DFT results

r2SCAN predicts that InVO4 (space group C2/m) has a high-frequency dielectric constant ε∞ (r2SCAN) of 5.17.